{"compound": "Sn7GeO8", "space_group": "P4mm", "system": "Pb substituting for Sn (site 3 of 5), 1 in 14", "method": "HSE06", "remark": "doubtful: it includes the strain energy of another functional's geometry", "substitutional energy [eV]": 0.24}
{"compound": "(010)-oriented monoclinic Cu6 Ni1 Pt1 surface", "space_group": "C2/m", "system": "5.5 Å film", "method": "HSE06", "remark": "doubtful: it includes the strain energy of another functional's geometry", "γ_surf [J m-2]": 1.59}
{"compound": "Nb4VC5", "space_group": "C2/m", "system": "S substituting for C (next to 4 Nb and 2 V), 1 in 15", "method": "HSE06", "density of states within about 0.4 eV of the Fermi energy [states/eV per atom]": 0.302}
{"compound": "inverse Heusler Fe2CoGe", "method": "PBEsol+DMFT", "maximum long-time d-shell magnetic moment in the paramagnetic phase [Bohr magnetons]": 2.492, "max. instantaneous d moment [Bohr magnetons]": 2.709}